Calculated properties

Crystal, Space group, System, Functional, Surface energy per unit area [J/m2], expt.
ScAlO3 perovskite, Pnma, "(001) surface, ending in O over 2 O and Sc", DFT (r2SCAN), 1.9, -
Sr2P2S6(010) slab, "P21/c, no. 14", "top layer S, then S", DFT (r2SCAN), 0.4, -
orthorhombic cesium lead bromide(010) slab, "Pnma, no. 62", "top layer half a plane of Pb, then Br", r2SCAN+rVV10, 0.3, -
face-centered cubic cobalt(100) slab, -, "top layer Co, then Co", DFT (r2SCAN), 2.5, "Co (Fm-3m): mean surface energy 1.95 J/m² (solid-vapour, near melting point)"
Sr4ZnIn3, P4/mmm, "(110) surface, ending in Sr4ZnIn3 over Sr4ZnIn3", DFT (r2SCAN), 0.6, -
Cu2BeGeSe4(001) slab, "I-42m, no. 121", "top layer half a plane of Cu, then 2 Se", DFT (r2SCAN), 0.5, -
La2O2(CN2), P-3m1, "(01-11) surface, ending in O over N", DFT (r2SCAN), 0.6, -
GaAsO4 (gallium arsenate), "C2221, no. 20", "(110) surface plane, top layer GaO, then O", DFT (r2SCAN), 0.8, -
PtO (platinum(II) oxide), "P42/mmc, no. 131", "(101) surface plane, top layer O, then 2 Pt", DFT (r2SCAN), 1.1, -
Gd2CoGe2, C2/m, "(001) surface, ending in Gd over Ge", DFT (r2SCAN), 1.2, -
BaLaSi2(100) slab, "Cmcm, no. 63", "top layer BaLaSi2, then BaLaSi2", DFT (r2SCAN), 1.0, -
Dy2Mo2O7, I41/a, "(100) surface, ending in half a plane of O over half a plane of DyMo, half a plane of O and DyMoO3", r2SCAN+U, 1.4, -
Ba4GaO(101) slab, "P21/m, no. 11", "top layer Ba, then Ba and Ga", DFT (r2SCAN), 0.4, -
In3TeSe3(10-14) slab, "R-3, no. 148", "top layer Se, then In", r2SCAN+rVV10, 0.4, -
Ba2Si (dibarium silicide), "Pnma, no. 62", "(101) surface plane, top layer BaSi, then Ba", DFT (r2SCAN), 0.6, -
AgCrF7, Pnma, "(001) surface, ending in 2 F (out of CrF2) over F, Cr (out of CrF2), F, 2 F, F, Ag, Ag, F, 2 F, F, CrF2, F, F and CrF2", DFT (r2SCAN), 0.2, -
HfZrO4 (HZO), "P4/nbm, no. 125", "(211) surface plane, top layer O (out of HfZrO2), then half a plane of O, half a plane of O, HfZrO (out of HfZrO2) and HfZrO2", DFT (r2SCAN), 1.3, -
Zr5TiZn4(101) slab, "P4/mmm, no. 123", "top layer ZrZn, then ZrZn and ZrTi", DFT (r2SCAN), 1.9, -
Sr2FeNbO6 (strontium iron niobate), "Fm-3m, no. 225", "(110) surface plane, top layer half a plane of O, then Sr2FeNbO2", r2SCAN+U, 1.3, -
YPdGa(001) slab, "Pnma, no. 62", "top layer Y, then Pd", DFT (r2SCAN), 1.6, -
Ba2Cu2ThS5(100) slab, "C2/m, no. 12", "top layer Ba, then S", DFT (r2SCAN), 0.5, -
Pr2Tl(001) slab, "Pmmn, no. 59", "top layer Tl, then Pr", DFT (r2SCAN), 0.9, -
Zr2Te(001) slab, "C2/m, no. 12", "top layer Zr, then Te", r2SCAN+rVV10, 0.8, -
ZnMn2F6(110) slab, "P42/mnm, no. 136", "top layer 3 F, then Zn2Mn4F6", r2SCAN+U, 0.6, -
PrIrIn5(100) slab, "P4/mmm, no. 123", "top layer half a plane of In, then PrIrIn2", DFT (r2SCAN), 1.0, -
AuSn(100) slab, "Pnma, no. 62", "top layer Sn, then Au", DFT (r2SCAN), 0.7, -
Ca4MgTe5(10-110) slab, "R-3m, no. 166", "top layer Ca4MgTe5, then Ca4MgTe5", r2SCAN+rVV10, 0.4, -
SmPtSn(100) slab, "Pnma, no. 62", "top layer Sm, then Sn", DFT (r2SCAN), 1.2, -
Na6MnTe4(10-10) slab, "P63mc, no. 186", "top layer Na, then 2 Na", r2SCAN+rVV10, 0.3, -
Cu2SiSe2S(100) slab, "Cmc21, no. 36", "top layer Se, then Cu", DFT (r2SCAN), 0.2, -
double perovskite Ba2CaIrO6(111) slab, -, "top layer half a plane of Ca, then Ba", DFT (r2SCAN), 1.2, -
FeC6H2O4N2·2H2O(100) slab, "P-1, no. 2", "top layer H (out of H2O), then HO (out of H2O) and O", r2SCAN+rVV10, 0.2, -